First-principles data

| crystal | symmetry | system | theory | remark | result |
|---|---|---|---|---|---|
| zincblende SiC | - | lithium substituting for carbon (LiC), relaxed off-site Li, interstitial–vacancy-like configuration, defect charge +3 | DFT (r2SCAN) | - | displacement of Li from the lattice site 1.73 Å |
| amorphous gallium-zinc oxide (1:1 Ga:Zn) | - | Ga atom (bonded to 4 O and 1 H; to 4 O without the defect; 2.18 Å from the defect) at interstitial H (charge -1; as H on metal; nearest metals Ga at 1.6 Å, Ga at 2.2 Å, Ga at 3.0 Å, Zn at 3.1 Å and Zn at 3.3 Å) | DFT (r2SCAN) | not checked against measurements; a learned potential made the glass; usually not the lowest form at this charge; without the cell's charged background, about 0.2 eV higher per unit of positive charge; with the core hole its sign may differ | initial-state Ga 1s binding-energy shift (relative to its element's mean in the defect-free film) -0.06 eV; initial-state Ga 1s binding-energy shift (relative to the same atom without the defect) 0.01 eV |
| zinc-blende SiGe | F-43m | vacancy of Si next to interstitial H, an ordered alloy, charge -1, spin 1, about C3v symmetry, nucleus: H with 1 Ge at 1.53 Å, part of the defect, 2.71 Å from the atom with the most spin | DD-PBE0 on HSE06 geometries | - | isotropic ¹H hyperfine coupling a -1.14 MHz; axial ¹H hyperfine coupling b (A∥ = a + 2b) 0.38 MHz; net spin on the atom (in its Voronoi cell) 0.064 electrons |
| baddeleyite (ZrO2) | - | antimony substituting for zirconium (SbZr), in the q = +1 charge state | DFT (PBEsol) | - | on-site force constant of Sb (softest direction) 23.1 eV/Å²; on-site force constant of Sb (intermediate direction) 29.4 eV/Å²; on-site force constant of Sb (stiffest direction) 30.3 eV/Å² |
| CH3NH on a C54 TiSi2(131) surface terminated by both Si and Ti atoms (indexed with a < b < c) | - | - | r2SCAN+rVV10//rev-vdW-DF2 | the same calculation in rev-vdW-DF2 missed its lab check | formation energy (against CH4(g), NH3(g) and H2(g)) -0.18 eV |
| SiClI2 adsorbed on the Co/Si-terminated CoSi2(110) surface | - | - | rev-vdW-DF2 | this method missed its lab check; some starts fell apart, so it may be short-lived | formation energy (against HCl(g), SiH4(g), HI(g) and H2(g)) -3.90 eV |
| bare Al(111) | - | C atom (in C2H6Si; bonded to 3 H and Si; one of 2 alike) of the adsorbed product of the step SiMe3* → SiMe2* + Me* (earlier: SiMe3(NMe2) dissociates at its bond to NMe2), coverage 0.91 per nm² | RPBE ΔSCF on r2SCAN+rVV10 geometries | its lab check passed, but had no case like this; the product may have lower forms | core-level C 1s binding energy (from the Fermi level, calibrated to one measured line) 283.89 eV |
| (Gd,Ga):Hf0.5Zr0.5O2, tetragonal P42/nmc, 6.25% Gd plus 6.25% Ga cation-site substitution with compensating vacancies on 3.12% of O sites | - | fully relaxed, single Hf14Zr14Gd2Ga2O62 SQS | HSE06 on r2SCAN+rVV10 geometries | the same calculation in r2SCAN+rVV10 missed its lab check | energy relative to the polar Pca21 phase -17.1 meV per formula unit |
| parallel bilayer of SnS2 on GaSe with its upper layer shifted 7/12 of the cell's long diagonal from AbbA AbC stacking | - | sites lettered from the bottom, anions in capitals, strained to a common lattice, AbbA BcA is at 1/3 | r2SCAN+rVV10 | not checked against measurements | energy relative to AbbA BcA stacking 13.04 meV per unit cell; interlayer spacing between the facing atomic planes 3.260 Å; electrostatic potential step (vacuum above minus below) -33.9 mV |
| RuAl | Pm-3m | He trapped at a vacancy of Ru | PBEsol on rescaled r2SCAN geometries | not checked against measurements | log10 of the vacancies per host atom needed to trap half of the He (100 °C) -41.4; log10 of the vacancies per host atom needed to trap half of the He (400 °C) -22.9; log10 of the vacancies per host atom needed to trap half of the He (800 °C) -14.4 |
| WCl4/W(110) | - | - | detailed balance with unit sticking on RPBE//rev-vdW-DF2 | the same calculation in rev-vdW-DF2 missed its lab check on binding energies | log10 of the desorption rate constant in s⁻¹ (200 °C) -16.3; log10 of the desorption rate constant in s⁻¹ (300 °C) -10.2; log10 of the desorption rate constant in s⁻¹ (400 °C) -6.0 |
| polar orthorhombic (Pca21) HfO2 with Tm on 12.5% of the cation sites and compensating vacancies on 3.12% of the O sites | - | stress-free, one quasi-random Hf28Tm4O62 cell | DFT (LDA) | not checked against measurements | lattice constant a 5.182 Å; lattice constant b 5.010 Å; lattice constant c 5.054 Å |
| amorphous InGaZnO4 quenched at 3 K/ps | - | Zn atom (bonded to 4 O; 2.78 Å from the defect) at an O vacancy holding two H (charge 0; as two H on metals; the missing O was bonded to 2 In, 1 Ga and 1 Zn; nearest metals Ga at 1.7 Å, Zn at 2.0 Å, In at 2.2 Å, In at 2.6 Å and Zn at 3.3 Å) | DFT (r2SCAN) | such values missed their lab check; a learned potential made the glass | quadrupole coupling C_Q of ⁶⁷Zn -16.1 MHz; field-gradient asymmetry η 0.14 |
| SiOCH model surface of methylated a-SiO2 (2.8 Si-CH3/nm², 1.4 OH/nm²) | - | reaction C10H23OSi* + H* → C10H24OSi at a full inhibitor layer of (dimethylamino)dimethyl(octyl)silane (bound by SiMe2(nOct)(NMe2) + H* → SiC10H23* + C2H7N; 0.7 per nm²), 1.45 nm² periodic slab model | rev-vdW-DF2//r2SCAN+rVV10 | r2SCAN+rVV10 missed its lab check on layers' densities and losses; crowded by its periodic images; from a constrained structure, not a true saddle; one patch of a glass that a learned potential made; the products lie above the transition state; the saddle may be that of another motion; the slab may have a lower form | activation barrier 5.22 eV |
| C2H5-covered Co(0001) | - | periodic surface cell of 0.85 square nanometres | rev-vdW-DF2 | a forced packing, past saturation | work function (10.6 per nm²) 3.61 eV; mean Bader charge per adsorbate (10.6 per nm²) -0.32 e |
| reaction Ir(EtCp)(chd)(g) + 9/4 CH3OH(g) → Ir(s) + 13/2 C2H4(g) + 9/4 CO(g) | - | chd: 1,3-cyclohexadiene | ωB97M-V with measured sublimation enthalpies | this method missed its lab check | reaction enthalpy at 298 K 3.74 eV |